Simulation summary

crystal; space group; case; theory; remark; result
monoclinic LiNb13O33; C2/m, no. 12; +0.75% shear strain between [100] and [010]; DFT-HSE06; -; "shortest distance from O to its first shell of neighbours 1.747 Å; longest distance from O to its first shell of neighbours 2.236 Å"
monoclinic Y3PS2; C2/m, no. 12; C2/m order; DFT-PBEsol; -; "density of states within about 0.4 eV of the Fermi level 0.354 states/eV per atom; energy relative to the Immm order 1.592 meV/atom"
In3Al2P5; C2/m; -; PET-OMat-S (machine-learned potential); -; volume 19.1 Å³ per atom
tetragonal Mg3Hg2S3Te2; I-4m2, no. 119; -; PET-MAD-S 1.6 (machine-learned potential); without LO-TO splitting; highest zone-center phonon frequency 334 cm⁻¹
WMoS3Te; -; 2D sheet, +3.2% biaxial strain in its plane; DFT-PBEsol; doubtful; electron affinity 4.78 eV
Fe5Co2Ni5; C2/m; -; DFT-HSE06; doubtful: it includes the strain energy of another functional's geometry; formation energy -0.16 eV per atom
Fe4TiSi3; P4/mmm; -1% biaxial strain in the (001) plane; DFT-PBEsol; -; "density of states within about 0.2 eV of the Fermi level 0.249 states/eV per atom; energy relative to the unstrained cell 3.678 meV/atom; mean in-plane stress, positive in tension -5.401 GPa"
rhombohedral SiCl3; R-3, no. 148; -; PBEsol+D3; -; hole mass (harmonic mean over directions) 2.260 m_e